{"formula": "BaCu6Al12", "sg": "No. 166", "xc": "DFT-r2SCAN", "L* (CIELAB colour)": 86, "CIE 1976 a* coordinate": 1, "CIE b*": -1, "CIELAB chroma C*": 2}
{"formula": "Y2AgAu3", "sg": "No. 99", "xc": "DFT-r2SCAN", "L* (CIELAB colour)": 76, "CIE 1976 a* coordinate": 6, "CIE b*": 3, "CIELAB chroma C*": 7}
{"formula": "ScMg3In", "sg": "No. 160", "xc": "DFT-r2SCAN", "L* (CIELAB colour)": 83, "CIE 1976 a* coordinate": 3, "CIE b*": 7, "CIELAB chroma C*": 7}
{"formula": "Nb2Au", "sg": "No. 129", "xc": "DFT-r2SCAN", "L* (CIELAB colour)": 80, "CIE 1976 a* coordinate": 3, "CIE b*": 1, "CIELAB chroma C*": 3}
{"formula": "BaAg2AuIn", "sg": "No. 44", "xc": "DFT-r2SCAN", "L* (CIELAB colour)": 84, "CIE 1976 a* coordinate": 3, "CIE b*": 7, "CIELAB chroma C*": 8}
{"formula": "Ag2GaS3", "sg": "No. 44", "xc": "DFT-r2SCAN", "L* (CIELAB colour)": 39, "CIE 1976 a* coordinate": 3, "CIE b*": -13, "CIELAB chroma C*": 14}
{"formula": "Hf2Ti3Si4", "sg": "No. 14", "xc": "DFT-r2SCAN", "L* (CIELAB colour)": 75, "CIE 1976 a* coordinate": -1, "CIE b*": 3, "CIELAB chroma C*": 3}
{"formula": "Mg2TiSn", "sg": "P4/mmm", "xc": "DFT-r2SCAN", "L* (CIELAB colour)": 76, "CIE 1976 a* coordinate": 2, "CIE b*": 0.00, "CIELAB chroma C*": 2}
{"formula": "NbVCSe2", "sg": "No. 156", "xc": "r2SCAN+rVV10", "L* (CIELAB colour)": 72, "CIE 1976 a* coordinate": 2, "CIE b*": -1, "CIELAB chroma C*": 2}
{"formula": "NiPo2", "sg": "No. 164", "xc": "r2SCAN+rVV10", "L* (CIELAB colour)": 86, "CIE 1976 a* coordinate": -1, "CIE b*": 11, "CIELAB chroma C*": 11}
{"formula": "Ti4PdAl", "sg": "No. 123", "xc": "DFT-r2SCAN", "L* (CIELAB colour)": 82, "CIE 1976 a* coordinate": -2, "CIE b*": 7, "CIELAB chroma C*": 8}
{"formula": "VRu3Ga2", "sg": "P4/mmm", "xc": "DFT-r2SCAN", "L* (CIELAB colour)": 81, "CIE 1976 a* coordinate": 0.00, "CIE b*": 0.00, "CIELAB chroma C*": 1}
{"formula": "Ca2Ru2CAs2", "sg": "No. 12", "xc": "DFT-r2SCAN", "L* (CIELAB colour)": 71, "CIE 1976 a* coordinate": 0.00, "CIE b*": -2, "CIELAB chroma C*": 2}
{"formula": "HfZn11Al", "sg": "C2/m", "xc": "DFT-r2SCAN", "L* (CIELAB colour)": 84, "CIE 1976 a* coordinate": 0.00, "CIE b*": -4, "CIELAB chroma C*": 4}
{"formula": "SrLa2Zn6", "sg": "No. 191", "xc": "DFT-r2SCAN", "L* (CIELAB colour)": 82, "CIE 1976 a* coordinate": -1, "CIE b*": 6, "CIELAB chroma C*": 6}
{"formula": "Mn4NiIrAl2", "sg": "P-4m2", "xc": "DFT-r2SCAN", "L* (CIELAB colour)": 73, "CIE 1976 a* coordinate": 2, "CIE b*": 0.00, "CIELAB chroma C*": 2}
{"formula": "ScMgInSn", "sg": "Pmmm", "xc": "DFT-r2SCAN", "L* (CIELAB colour)": 83, "CIE 1976 a* coordinate": 0.00, "CIE b*": 6, "CIELAB chroma C*": 6}
{"formula": "HfRhAl", "sg": "No. 62", "xc": "DFT-r2SCAN", "L* (CIELAB colour)": 77, "CIE 1976 a* coordinate": 2, "CIE b*": 2, "CIELAB chroma C*": 3}
{"formula": "SrMg2Ag3", "sg": "Cmcm", "xc": "DFT-r2SCAN", "L* (CIELAB colour)": 90, "CIE 1976 a* coordinate": 0.00, "CIE b*": 4, "CIELAB chroma C*": 4}
{"formula": "NdMnGeH", "sg": "P4/nmm", "xc": "DFT-r2SCAN", "L* (CIELAB colour)": 75, "CIE 1976 a* coordinate": -2, "CIE b*": 1, "CIELAB chroma C*": 3}
{"formula": "Sr3IrIn", "sg": "No. 59", "xc": "DFT-r2SCAN", "L* (CIELAB colour)": 73, "CIE 1976 a* coordinate": 2, "CIE b*": -4, "CIELAB chroma C*": 4}
{"formula": "Ca2Ni4PtAs3", "sg": "No. 115", "xc": "DFT-r2SCAN", "L* (CIELAB colour)": 78, "CIE 1976 a* coordinate": 2, "CIE b*": 5, "CIELAB chroma C*": 5}
{"formula": "PdZn5", "sg": "No. 59", "xc": "DFT-r2SCAN", "L* (CIELAB colour)": 88, "CIE 1976 a* coordinate": 0.00, "CIE b*": 4, "CIELAB chroma C*": 4}
{"formula": "Ba2MgPtO6", "sg": "No. 225", "xc": "DFT-r2SCAN", "L* (CIELAB colour)": 35, "CIE 1976 a* coordinate": 22, "CIE b*": 3, "CIELAB chroma C*": 22}
{"formula": "Zr12In3Al", "sg": "No. 123", "xc": "DFT-r2SCAN", "L* (CIELAB colour)": 80, "CIE 1976 a* coordinate": -2, "CIE b*": 1, "CIELAB chroma C*": 2}
{"formula": "BaSrSb2", "sg": "No. 8", "xc": "r2SCAN+rVV10", "L* (CIELAB colour)": 65, "CIE 1976 a* coordinate": -1, "CIE b*": -2, "CIELAB chroma C*": 3}
{"formula": "LaMgSi", "sg": "No. 62", "xc": "DFT-r2SCAN", "L* (CIELAB colour)": 75, "CIE 1976 a* coordinate": 3, "CIE b*": -2, "CIELAB chroma C*": 4}
{"formula": "Y6Au2TeSe3", "sg": "C2/m", "xc": "r2SCAN+rVV10", "L* (CIELAB colour)": 66, "CIE 1976 a* coordinate": 2, "CIE b*": 13, "CIELAB chroma C*": 13}
{"formula": "cubic titanium trialuminide", "xc": "DFT-r2SCAN", "L* (CIELAB colour)": 75, "CIE 1976 a* coordinate": -4, "CIE b*": 2, "CIELAB chroma C*": 5}
{"formula": "Ni7GaBi2As2", "sg": "No. 139", "xc": "DFT-r2SCAN", "L* (CIELAB colour)": 84, "CIE 1976 a* coordinate": -1, "CIE b*": 4, "CIELAB chroma C*": 4}
{"formula": "CsCl-type RuSi", "sg": "Pm-3m", "xc": "DFT-r2SCAN", "L* (CIELAB colour)": 68, "CIE 1976 a* coordinate": 1, "CIE b*": -3, "CIELAB chroma C*": 3}
{"formula": "Ta4WMo5", "sg": "No. 123", "xc": "DFT-r2SCAN", "L* (CIELAB colour)": 77, "CIE 1976 a* coordinate": 3, "CIE b*": 1, "CIELAB chroma C*": 3}